Simulation summary

reaction Mo(N(CH3)2)4* → Mo(N(CH3)2)3* + N(CH3)2* on Mo(110) by rev-vdW-DF2 => d(Mo–N) at the transition state for the bond being cleaved 2.77 Å, absolute value of the transition-state imaginary frequency, frozen slab 70 cm^-1, q_ads(TS), net Bader charge -0.92 e, zero-point energy contribution to the forward activation barrier -0.01 eV
In-Ga-Zn oxide (amorphous, 2:1:1 metal atomic ratio), O atom (bonded to 3 In and 1 Ga; 2.48 Å from the defect) at an O vacancy holding one H (charge -1; as H on metal; the missing O was bonded to 3 In and 1 Zn; nearest metals Ga at 1.6 Å, In at 1.7 Å, In at 2.4 Å, Zn at 3.0 Å and In at 3.6 Å) by r2SCAN (remark: not checked against measurements; a learned potential made the glass; metals trap two of the electrons, and in HSE06 such forms are almost never as stable as charge +1; without the cell's charged background, about 0.2 eV higher per unit of positive charge; with the core hole its sign may differ) => ΔEB(O 1s, initial state) with respect to the pristine-film O average 0.17 eV, O 1s BE shift (initial state only, same atom, defective minus pristine) 0.35 eV
gas-phase reaction Zn(OiPr)2 → ZnH(OiPr) + Me2CO by transition-state theory on CCSD(T)//PBE0-D3(BJ) (remark: not checked against measurements) => common logarithm of the unimolecular rate coefficient in the high-pressure limit (s⁻¹), 200 °C -2.3, common logarithm of the unimolecular rate coefficient in the high-pressure limit (s⁻¹), 300 °C 0.4, common logarithm of the unimolecular rate coefficient in the high-pressure limit (s⁻¹), 400 °C 2.3
cyclo[C(CHC)CHCHCHCHCH](ads) + O(ads) → cyclo[C(CHC)CHCCHCHCH](ads) + OH(ads) on Ru(10-11) by rev-vdW-DF2 (remark: close to its periodic image, so may depend on the cell's size) => d(C–H) at the transition state for the bond being cleaved 1.46 Å, TS H···O distance (bond formation) 1.24 Å, absolute value of the transition-state imaginary frequency, frozen slab 1563 cm^-1, q_ads(TS), net Bader charge -1.62 e, zero-point energy contribution to the forward activation barrier -0.16 eV
layer-ordered wurtzite AlN with Sc on 33.3% of cation sites, all in every second (0001) cation layer, Al32Sc16N48 periodic cell, no epitaxial constraint, relaxed lattice by r2SCAN+rVV10 => ρ 3.363 g cm⁻³, effective polar optical phonon frequency in the plane normal to c 609 cm^-1, effective polar optical phonon frequency parallel to the c axis 533 cm^-1
zinc-blende GaAs [F-43m], P on Ga's site, charge +1, spin 1/2, about C3v symmetry, nucleus: P with 4 As at 2.42 to 2.46 Å, part of the defect, 2.46 Å from the atom with the most spin by r2SCAN on HSE06 geometries (remark: the isotropic part lacks core polarization) => isotropic component of the phosphorus-31 hyperfine tensor 2821 MHz, ³¹P anisotropic hyperfine coupling constant b (A∥ = a + 2b) 11.9 MHz
amorphous HfO2 with 10.0 HF nm⁻² adsorbed on the clean surface, removal of one surface atom as HfF4(g), 1.20 nm² surface cell by rev-vdW-DF2//r2SCAN+rVV10 (remark: not checked against measurements; a rebuilt layer, which a real surface needn't reach; an upper bound; one patch of a glass that a learned potential made) => lowest removal energy found among the sites, with any ligands supplied by the surface 2.51 eV
Gd-doped layered hexagonal AlN (8.33% of cation sites, layers held flat), in-plane cell vectors of the wurtzite phase's (0001) plane scaled by -1% biaxial strain, one special quasi-random Al44Gd4N48 cell by r2SCAN+rVV10 (remark: not checked against measurements) => total energy relative to the wurtzite-structure film 500.7 meV per formula unit
GeAsSe [Pnna, #52], F interstitial defect (F_i) by HSE06 (remark: a lower state may be missing; this method missed its lab check) => max. stable charge state q 1 e, lowest thermodynamically stable charge state -1 e
non-crystalline SiO2 carrying 4.1 OH per nm² of surface, O atom (in a molecule with no bond to the surface; bonded to C; accepting 2 H bonds from O) of intact adsorbed hexafluoroacetylacetone (enol), adsorbed at an areal density of 0.69/nm² by HSE06 ΔSCF on r2SCAN+rVV10 geometries (remark: not checked against measurements; one small patch, and a learned potential made the glass; the surface is metastable, as it has a lower form) => core-level O 1s binding-energy shift (relative to O bonded to C in gaseous Hhfac) -0.47 eV
amorphous In-Ga-Zn oxide (In:Ga:Zn = 1:2:1), O atom (bonded to 2 Ga and 1 Zn at 1.86 to 2.06 Å), defect-free, quenched sample 1 by r2SCAN (remark: such values missed their lab check; a learned potential made the glass) => C_Q(¹⁷O) 3.70 MHz, asymmetry ηQ of the quadrupole coupling tensor 0.87
vacuum-separated ZrO2 (100) slab containing 6 cation planes and constructed from the nonpolar orthorhombic structure (space group Pbcn), Miller indices referred to a 5.0 × 5.6 × 5.2 Å cell, clean surface by r2SCAN on r2SCAN+rVV10 geometries (remark: not checked against measurements; the Pbcn crystal isn't quite a minimum; it may have no barrier to the lower form; only metastable) => γ_surf (mean of both faces) 2.07 J/m², relative energy ΔE referenced to monoclinic P21/c bulk 752.0 meV per cation, magnitude of the vacuum-level step across the film 0.03 eV
clean (-111) facet of m-ZrO2, reaction Zr(hfac)* + Hhfac(g) → Zr(hfac)2* + H* (on O) at a top Zr atom (originally bonded to 6 O), 1.33 nm² surface cell by r2SCAN+rVV10 (remark: not checked against measurements; a state may be metastable) => ligand uptake energy (negative = exothermic) -2.34 eV
CH4 adsorption on clean P6_3mc ZnO(10-10), molecular adsorption, coverage 0.75 nm⁻² by r2SCAN+rVV10 => E_def(surface) 0.02 eV, adsorbate preparation energy 0.02 eV, interaction energy between the deformed adsorbate and the deformed surface -0.36 eV, Ec^nl contribution to E_ads -0.13 eV, change in zero-point energy upon adsorption 0.03 eV, highest harmonic vibrational frequency of the adsorbate 3143 cm^-1
beta-Ga2O3 [C2/m], Li on Ga's site next to N on O's site, charge 0, at a 6-fold site of Ga and a 3-fold site of O, C1 symmetry, atom: the defect's Li, with 5 O as neighbours by r2SCAN => largest wavenumber from the one-atom partial Hessian (rest of the lattice frozen) 473 cm^-1, Einstein wavenumber along the intermediate principal axis (all other atoms fixed) 410 cm^-1, lowest vibrational wavenumber from the single-atom partial Hessian (all other atoms frozen) 343 cm^-1
bare a-InGaZnO4 surface, N atom (bonded to 2 C and Si, and to In of the surface) of intact adsorbed SiH3(NiPr2), adsorbed at an areal density of 0.86/nm² by r2SCAN on r2SCAN+rVV10 geometries (remark: one small patch, and a learned potential made the glass; partly dissociated, with a bond stretched by over 18%; at best metastable, as a reacted form is lower; a bond of the surface opens) => ground-state partial charge on N from Bader analysis -1.34 e, Bader charge on N in the core-hole state, including the charge of the hole -1.26 e, Bader electrons gained by the adsorbate upon core-hole creation (overestimates the charge transfer) 0.29
electron-impact dissociative attachment of GeBrI2 gas forming GeI2 and Br⁻ by r2SCAN-D4//ωB97X-D3(BJ) (remark: not checked against measurements) => 0 K thermochemical threshold energy -1.46 eV
the gas-phase reaction MoOCl4 + SiH(OSiH3)3 → MoH(O)Cl3 + SiCl(OSiH3)3, second reactant: a molecular model of a hydride; surface modeled: silica by PBE0-D3(BJ)//ωB97X-D3(BJ) (remark: not checked against measurements; part of the path wasn't followed, so the barrier may be higher) => enthalpy barrier at 298 K with respect to the free reactants on the singlet potential energy surface 50.4 kJ/mol
fcc Cu Σ11 (332)[1-10] symmetric tilt grain boundary containing Ru solute, areal solute density 1/1.20 nm⁻² by PBEsol (remark: only its sign in r2SCAN was checked against measurements) => change in Griffith work of interfacial separation per solute atom (Rice-Wang, negative if embrittling), solute at the energetically preferred site on either fracture surface 0.11 eV
In-Ga-Zn oxide (amorphous, 5:1:3 metal atomic ratio), Ga atom (bonded to 4 O; 3.13 Å from the defect) at an O vacancy holding one H (charge +1; as H on metal; the missing O was bonded to 2 In and 2 Zn; nearest metals Zn at 1.7 Å, In at 2.5 Å, In at 2.7 Å, Zn at 2.8 Å and Ga at 3.1 Å) by LAK on r2SCAN geometries (remark: such values missed their lab check; a learned potential made the glass; includes a lasting rearrangement of the glass) => nuclear quadrupole coupling constant C_Q of ⁷¹Ga 11.8 MHz
La2B3Br [P-6m2, #187], r2SCAN-relaxed structure by r2SCAN + spin-orbit coupling + Boltzmann transport with a constant mean free path (remark: the same calculation in r2SCAN missed its lab check; the mean Hall coefficient's sign depends on the scattering that is assumed) => ordinary low-field Hall coefficient RH for B ∥ a at 295 K (negative for electrons) -9.35 ×10⁻¹⁰ m³/C, ordinary weak-field Hall coefficient at 295 K with the field along the c axis (negative for electron-like carriers) 1.97 ×10⁻¹⁰ m³/C, directionally averaged low-field Hall coefficient R0 at T = 295 K -5.58 ×10⁻¹⁰ m³/C
H-Si(110) surface, reaction GeH3SiH3(g) + H* → SiH3* + GeH4(g) (exchange with a surface group; the molecule's Si atom gives one of its own H atoms to the leaving group, and takes the surface's) at a surface Si atom, 1.25 nm² supercell by HSE06-D3(BJ)//r2SCAN+rVV10 with a CCSD(T) cluster correction (remark: not checked against measurements) => pre-reaction adsorption energy (negative = energetically favorable) -0.32 eV, E(separated products) − E(separated reactants) -0.14 eV, net energy change for adsorption plus surface reaction, starting from separated reactants and excluding product desorption -0.32 eV, ΔE_des (gaseous product) 0.18 eV
gas-phase reaction InMe → In + Me by a collision-limit estimate on ωB97M-V//PBE0-D3(BJ) (remark: not checked against measurements; spin-orbit coupling is treated only roughly) => log10 of an upper bound on the high-pressure rate constant in s⁻¹ at 200 °C -8.3, log10 of an upper bound on the high-pressure rate constant in s⁻¹ at 300 °C -4.1, log10 of an upper bound on the high-pressure rate constant in s⁻¹ at 400 °C -1.2
interstitial H in amorphous Ga-Zn oxide (Ga:Zn = 1:1) by DD-PBE0 (remark: a learned potential made the glass; not checked against measurements) => intersite standard deviation of the (+1/-1) level position (hydride centres only in the -1 state) 0.18 eV